Simulation summary

We ran HSE06 ΔSCF on an Al atom (bonded to 5 O at 1.80 to 2.08 Å; 1.9 Å from the defect's centre; 2.9 Å into the amorphous Al2O3 from the interface at the Ga face (0001) of Al0.25Ga0.75N) at an O vacancy (charge 0; 3.0 Å into the amorphous Al2O3 from the interface at the Ga face (0001) of Al0.25Ga0.75N) in a stack of Al$_{0.25}$Ga$_{0.75}$N(0001)–Al$_{2}$O$_{3}$ interface structure (remark: atoms' shifts narrowly missed their lab check; one small model of the interface; the glass has partly ordered; the frozen core made Al's shifts 12% off in test molecules; includes this model's interface dipole) and found that its Al 2p binding energy shift referenced to the average in the interior of defect-free Al$_{0.25}$Ga$_{0.75}$N is -0.08 eV. We ran r²SCAN+rVV10 on the short-circuited TiN(111)/Pca2_1-Hf$_{0.5}$Zr$_{0.5}$O$_{2}$(001)/TiN(111) heterostructure with each electrode terminated by its Ti plane (8 cation planes thick, ordered alloy, rock-salt TiN strained to fit the film, abrupt single-domain model, polarization counted from cubic fluorite, with Zr in place of all the outermost cations at its top interface, polarized toward the top interface) (remark: not checked against measurements) and found that its E$_{⊥}$ in the film (normal to the film plane, negative if opposing P) is -2.9 MV/cm. When an N atom (bonded to 2 C and Si, and to In of the surface) of intact adsorbed SiMe3(NMe2) on bare In0.5Ga0.5As(110) (coverage 0.69 per nm²) is calculated with HSE06 ΔSCF on r²SCAN+rVV10 geometries (remark: not checked against measurements; the alloy is an ordered stand-in), the N 1s binding energy shift vs. N bound to 2 C and Si in gas-phase DMATMS is 0.39 eV. We ran RPBE//rev-vdW-DF2 on the surface dissociation step CH$_{3}$CNHCH* + * → CH$_{3}$CNCH* + H* on Co/Si-terminated CoSi$_{2}$(110) and found that its activation energy from the adsorbed reactant is 1.34 eV. We ran DFT-PBEsol on interstitial F at the coincidence interface of Al3Sc(111) with Si-terminated 3C-SiC(111) (A = 1.16 nm² per solute, coincidence lattice of 4:13 surface meshes, azimuthal rotation 13.9°, SiC strained by 4.1% and 4.1%) (remark: the same calculation in r2SCAN missed its lab check; an idealized interface, with no sites tried inside the SiC; the conductor would break within itself first; includes a transfer of charge that parted faces wouldn't have) and found that its Rice-Wang change in cleavage work per impurity atom (negative when embrittling), impurity left on the SiC side of the cleaved interface is -2.75 eV. When an isolated Ag adatom at the A-type step (square microfacet) of Ru(0001) is calculated with r²SCAN+rVV10 (remark: this method missed its lab check on barriers; the slab's magnetism may be an artefact), the diffusion barrier for hops on the terrace above the step is 0.074 eV, the step-edge crossing barrier for a downward hop, referenced to the adatom at the upper edge is 0.428 eV and the Ehrlich–Schwoebel barrier for hopping (step-descent saddle energy minus terrace saddle energy) is 0.399 eV. We ran hybrid DFT (HSE06) on a W dopant on an Al site (WAl) in 2H-aluminium nitride (spin-1/2 center with charge +2, near-Cs symmetry) and found that its spin population summed over all Al atoms is 0.08 electrons, its spin population summed over all N atoms is 0.21 electrons and its spin population summed over all W atoms is 0.71 electrons. When aqueous-phase rupture of the Zr–N linkage in ZrF$_{3}$-NHZr(OH)$_{3}$, a molecular model of surface-oxidised zirconium nitride, by H$_{2}$O$_{2}$ whose O–O bond stays unbroken (with 3 extra explicit water molecules and 1 M etchant, route where the new group first attaches to the metal) is calculated with PBE0-D3(BJ)/SMD//B3LYP-D4 (remark: this method missed its lab check; the metal has fewer neighbors than in many solids, so may react far more easily than its film; the metal may hold too few waters; ωB97M-V's barriers on metals are below measured ones; forms with a further bridge, which can be much lower, were left out), the Gibbs energy of activation at 25 °C taken as the largest increase from the reactants or any preceding minimum is 58.0 kJ mol⁻¹ and the log10 of the reaction rate per bond in 1/s from the Eyring equation at 25 °C with 1 M etchant is 2.6. When an interstitial W atom (W$_{\mathrm{i}}$) in alpha-aluminium oxide in R$\bar{3}$c (μ$_{tot}$(q = +5) = 1 μB, μ$_{tot}$(q = +4) = 0 μB) is calculated with hybrid DFT (HSE06) (remark: one charge is never the lowest (negative U); the same atoms are lower as another defect; it has rearranged away from the named sites; a lower electronic state was found; an unsure charge correction; such values missed their lab check), the relaxation energy in charge state +5, from the equilibrium geometry of charge state +4 is 1.92 eV and the relaxation energy in charge state +4, from the equilibrium geometry of charge state +5 is 1.70 eV. We ran rev-vdW-DF2 on adsorbed AlH(CH$_{3}$) on Al-terminated Al$_{3}$Ti(110) carrying 6.4 pre-adsorbed I per nm² (periodic surface cell of 1.4 square nanometres) (remark: a pose with a barely broken bond is lower; an adsorbed state may be short-lived; the layer has a lower arrangement that the search missed) and found that its net charge of the adsorbed species by Bader analysis is 0.65 e, its ΔΦ$_{ads}$ is -0.36 eV and its upper end of the adsorbate's harmonic vibrational spectrum is 3026 cm^-1. When a Mn dopant on a Zr site (MnZr) in m-zirconium oxide (μ$_{tot}$(q = +2) = 1 μB, μ$_{tot}$(q = +1) = 2 μB) is calculated with DD-r²SCAN (remark: the spin is unsure; may be a broken-symmetry spin state; the host itself traps this carrier about as well), the E(2+/+) - E$_{VBM}$ is 0.90 eV and the E$_{CBM}$ - E(2+/+) is 5.11 eV. We ran binary-encounter-Bethe (BEB) theory on G0W0 levels//ωB97X-D3(BJ) on gaseous OsI3 (name: osmium triiodide) (remark: not checked against measurements) and found that its peak value of the total electron ionisation cross-section Q$_{ion}$ is 23.1 Å² and its electron energy at the peak of the ionisation cross section is 55 eV. We ran rev-vdW-DF2 on the reaction Rh(cyclo[CH2CH2CHCHCH2CHCHCH])(Cp)* → Rh(Cp)* + cyclo[CH2CH2CHCHCH2CHCHCH]* on Rh(100) (remark: this method missed its lab check; an adsorbate's ring lies on the surface, and has nearly left its metal; close to its periodic image, so may depend on the cell's size; DFT didn't follow the whole path; an earlier saddle may be higher) and found that its activation energy from the adsorbed reactant is 0.53 eV. We ran hybrid DFT (HSE06) on Fe on Ge's site in diamond-cubic Ge in Fd-3m (in its lowest form at each charge) and found that its relaxation volume at charge -2, Fermi level at the top of the valence band is 4.8 Å3, its relaxation volume in charge state -2 with the Fermi level at the conduction band minimum is -11.4 Å3, its (dE_f/dε_∥)_min over orientations, (001) biaxial strain, tension positive, q = -2, E$_{F}$ = E$_{VBM}$ is -35 meV/%, its maximum dE_f/dε over defect orientations for biaxial tensile strain in the (001) plane, q = -2, E$_{F}$ at the VBM is -16 meV/%, its rate of change of the formation energy with uniaxial-stress tensile strain along [110], q = -2, Fermi energy at the valence band edge, lowest value over orientations is -17 meV/% and its upper limit over orientations of the formation energy vs. tensile strain slope, uniaxial stress along [110], charge -2, Fermi energy at the valence band edge is -8 meV/%. We ran r²SCAN with a full core hole on an O atom (neighbours Zn at 1.94 Å (which has 4 O), Zn at 1.96 Å (4 O), In at 2.10 Å (5 O), Zn at 2.15 Å (4 O)) in amorphous In-Zn-O with In:Zn = 1:3 (quenched structure 6, no defects, broadening of 1 eV, energy axis shifted so the ZnO peak matches experiment) (remark: such values missed their lab check; a learned potential made the glass) and found that its O K-edge onset energy (σ = 0.25 Mb) is 531.87 eV, its O K-edge XAS centroid (528–548 eV) is 538.52 eV, its energy position of peak 1 of 3 in the O K-edge X-ray absorption near-edge structure is 534.9 eV, its O K-edge absorption peak energy (2nd of 3 peaks) is 537.1 eV and its O K-edge XAS peak energy E$_{peak}$ (3rd of 3) is 541.0 eV. We ran G0W0@ωB97X-D3(BJ)//ωB97X-D3(BJ) on gaseous YHEt2 (name: diethylhydridoyttrium) (remark: not checked against measurements) and found that its IE of occupied level 1, numbered from the top with degenerate levels merged is 8.2 eV, its IE of occupied level 2, numbered from the top with degenerate levels merged is 8.3 eV, its IE of occupied level 3, numbered from the top with degenerate levels merged is 9.1 eV, its IE of occupied level 4, numbered from the top with degenerate levels merged is 12.5 eV, its IE of occupied level 5, numbered from the top with degenerate levels merged is 13.1 eV and its IE of occupied level 6, numbered from the top with degenerate levels merged is 14.8 eV. When a C–Au defect pair (C$_{\mathrm{i}}$–Au$_{\mathrm{Si}}$) in diamond cubic elemental silicon in Fd$\bar{3}$m (μ$_{tot}$(q = -1) = 0 μB, μ$_{tot}$(q = -2) = 1 μB) is calculated with DFT (r2SCAN) (remark: the same atoms are lower as another defect; the spin is unsure; may be a broken-symmetry spin state; one charge would lose its carrier to a band; from an extrapolated curve; such barriers missed their lab check, and real ones can be far lower), the hole capture barrier E$_{b}$ (classical, CCD, initial charge state q = -2) is 2.25 eV. We ran HSE06-D3(BJ)//r²SCAN+rVV10 with a ωB97M-V cluster correction on the etch step (*C)3Si• + CCl4(g) → (*C)3SiCl + CCl3(g) (the dangling bond taking Cl from CCl4) on (0001) face of 4H-SiC with one hydrogen atom bonded to every surface silicon atom (lateral cell size: 0.98 nm²) (remark: not checked against measurements; on the hexagonally stacked one of this polytype's two terraces) and found that its energy of reaction for infinitely separated reactants and products is -2.15 eV, its adsorbed product complex energy with respect to the isolated reactants is -2.50 eV and its energy required to desorb the volatile reaction product is 0.35 eV. We ran DFT (r2SCAN) on the (211) cobalt monoaluminide surface in Pm$\bar{3}$m (16.1 Å thick slab, relaxed (1×1) surface cell, cleaved between planes 1.15 Å apart, both surfaces terminated by Co and Al, topmost Al atom) and found that its vertical shift from the bulk lattice site (positive towards the vacuum) is -0.01 angstrom, its in-plane shift Δr$_{∥}$ from the bulk lattice site is 0.07 angstrom, its q$_{Bader}$ is 1.41 e and its closest Al-Co contact is 2.404 angstrom. When an isolated zirconium adatom supported on monolayer hexagonal BN is calculated with rev-vdW-DF2 (remark: the same calculation in r2SCAN+rVV10 missed its lab check on barriers; a closer site of lower spin may have been missed), the hopping barrier along the easiest diffusion direction is 0.245 eV. When Li diffusion by exchange with a vacancy in iridium(IV) oxide in P4$_{2}$/mnm (substituting for Ir, as a complex with a vacant Ir site) is calculated with PBEsol on r²SCAN geometries (remark: not checked against measurements; a structure wasn't relaxed in its final electronic state; activation energies built on it missed their lab check), the E$_{m}$ along [001] is 4.35 eV, the upper-bound migration barrier for diffusion in the (110) plane is 4.56 eV and the upper limit on the migration energy for diffusion in all three dimensions is 5.13 eV. When a normal As-As bond close to the interface between Al$_{2}$O$_{3}$ and the As-terminated In$_{0.5}$Ga$_{0.5}$As(001) surface (1.2 Å into the In0.5Ga0.5As from interface 1, the upper As-terminated (001) face of In0.5Ga0.5As against Al2O3, total charge 0, reaction: among the atoms of As-As + NH3, a step that breaks As-Al, O-Al and N-H and forms As-H) is calculated with hybrid DFT (HSE06) (remark: one path at one site in one model; a more direct path may be much lower; not checked against measurements), the E$_{TS}$ − E(site⁰) − E(NH$_{3}$, gas) is 1.20 eV. We ran DFT (r2SCAN) on a substrate-free layer, 0.89 nm thick, parallel to the (001) plane of Cu$_{3}$Al intermetallic in Pmmn (a shorter than b, 8 atomic layers, Al/Cu-terminated on both faces, cut 0.77 Å above the next Cu layer, 300 K, current along [010]) (remark: not checked against measurements) and found that its ballistic conductance per unit width for a Fermi level shift of -0.2 eV is 10.2 G₀/nm, its ballistic conductance per unit width for a Fermi level shift of -0.1 eV is 9.69 G₀/nm, its ballistic conductance per unit width for a Fermi level shift of +0.1 eV is 9.91 G₀/nm and its ballistic conductance per unit width for a Fermi level shift of +0.2 eV is 10.6 G₀/nm. When one N2 molecule in amorphous Y2O3 (at one cell's bottleneck, in a ring of 4 Y and 4 O atoms, centred 1.91 Å from the nearest atom of the undisturbed glass, closest contact N to O 2.32 Å, at the transition state) is calculated with r²SCAN+rVV10 (remark: a learned potential made the glass), the Bader charge q$_{mol}$ of the molecule is -0.26 e, the molecular bond distance d$_{mol}$ is 1.128 angstrom, the max. glass-atom displacement is 0.43 angstrom and the energy cost of deforming the glass is 0.86 eV. When the band of the antisymmetric C-H stretch of CH3 bonded to Si (6 modes per cell) at the reacting site before the step O-SiMe3* + WF6 → O-WF5* + SiMe3F (earlier: SiMe3(NMe2) binds at O-H and loses NMe2 as HNMe2) on low-cristobalite SiO$_{2}$(101) (single-silanol coverage: 4.9 nm⁻²) (slab model with a cell area of 1.6 nm²) is calculated with rev-vdW-DF2 (remark: not checked against measurements), the absolute IR intensity A per cell (E-field perpendicular to the surface) is 14 km/mol. We ran DFT (r2SCAN) on a vacancy–N defect pair (VSc–NO) in cubic scandium(III) oxide (charge +4, C1 symmetry, local vibrational mode: the 2nd highest of 5 found about its light atoms) (remark: its lab check passed, but had no case like this) and found that its isotopic shift in harmonic frequency on replacing the defect's ¹⁴N with ¹⁵N is -30.6 cm^-1 and its change in harmonic vibrational frequency on ¹⁸O labelling of one ¹⁶O lying 1.25 Å from the N of the defect is -12.1 cm^-1. When H_i in the interfacial region of GeO$_{2}$ on Ge(111) (site in a-GeO$_{2}$ at 5.8 Å from interface no. 1, coordinated by 1 O in the +1 state and by 1 O in the -1 state) is calculated with hybrid DFT (HSE06) (remark: one site in one model; one charge is only metastable; includes a wider rearrangement of the stack; the H stays a proton, with its electrons on the stack's own atoms; its depth differs with its charge; this method missed its lab check; includes rebonding), the 1D configuration coordinate offset ΔQ, charge states +1/-1 is 21.2 amu^½ Å. When adsorbed SiH$_{3}$SiH$_{2}$ on Si-terminated Mo$_{3}$Si(110) carrying 14.8 pre-adsorbed F per nm² (periodic surface cell of 1.35 square nanometres) is calculated with rev-vdW-DF2 (remark: this method missed its lab check on clean surfaces; the surface itself rearranges; the layer rearranges into a higher form than its reference, and a lower one may exist; an adsorbate has partly split; the layer has a lower arrangement that the search missed; may include a further rebuilding of the surface), the adsorption energy difference from the bare surface (positive if weaker) is 1.81 eV. We ran HSE06 ΔSCF on r²SCAN+rVV10 geometries on a C atom (in C16H40N4Ta; bonded to N and 3 C) of reacted Ta(NtBu)(NEt2)3 (turned into C16H40N4Ta (with H from the slab, on O)) on OH-terminated m-HfO$_{2}$($\bar{1}$11) (terminal OH: 2.3 nm⁻², bridging OH: 2.3 nm⁻²) (adsorbate coverage of 0.57 per nm²) (remark: its lab check passed, but had no case like this; other products may be lower) and found that its binding energy E$_{b}$ of the carbon 1s level with respect to the vacuum level of the surface without adsorbates (calibrated to one measured line) is 290.83 eV. When the reaction of MoCl$_{2}$F$_{2}$ with HF to form MoClF$_{3}$ and HCl in the gas phase is calculated with ωB97X-D3(BJ), the Mo–F internuclear separation for the new bond in the first-listed product is 1.84 angstrom, the Mayer bond order between the newly bonded Mo and F atoms in the first product is 0.89, the Hirshfeld charge of Mo in the first product is 0.91 e, the length of the new hydrogen–chlorine bond in the second reaction product is 1.28 angstrom and the Mayer bond order (MBO) of the newly formed H–Cl bond in the second product is 0.99. When a two-layer stack of MgCl$_{2}$ atop PtS$_{2}$ in the antiparallel registry lying halfway between AbC AcB and AbC BaC (bottom-up stacking notation, uppercase anions, strained into a commensurate 1×1 cell) is calculated with HSE06-D3(BJ) on r²SCAN+rVV10 geometries (remark: not checked against measurements; sensitive to the layer spacing, which this method didn't relax), the relative energy ΔE (reference: AbC AcB stacking) is 18.52 meV per unit cell. We ran G0W0@ωB97X-D3(BJ)//ωB97X-D3(BJ) on gaseous ZnCl2(py) (name: dichloro(pyridine)zinc) (remark: not checked against measurements) and found that its IE of occupied level 14, numbered from the top with degenerate levels merged is 17.1 eV, its IE of occupied level 15, numbered from the top with degenerate levels merged is 17.2 eV, its IE of occupied level 16, numbered from the top with degenerate levels merged is 17.4 eV, its IE of occupied level 17, numbered from the top with degenerate levels merged is 17.5 eV, its IE of occupied level 18, numbered from the top with degenerate levels merged is 19.0 eV and its IE of occupied level 19, numbered from the top with degenerate levels merged is 21.7 eV.